crystal & system & theory & remark & result \\
\hline
Cl-exchanged Ge(110):H (one H per top Ge atom) with 0.7 H per nm² converted to Cl & reaction H(surface) + HCl(g) → Cl(surface) + H2(g), surface unit cell of 1.36 nm² & r2SCAN+rVV10 & this method missed its lab check on metals & avg. reaction energy, zero to current coverage -0.74 eV \\
hydroxylated monoclinic ZrO2(001), with 7.5 bridging OH per nm², after replacing 5.6 OH per nm² by F & reaction OH(surface) + HF(g) → F(surface) + H2O(g), 1.07 nm² cell & RPBE//r2SCAN+rVV10 & not checked against measurements & avg. reaction energy, zero to current coverage -0.54 eV; mean differential reaction energy over the coverage step from 3.7 per nm² to this coverage -0.47 eV \\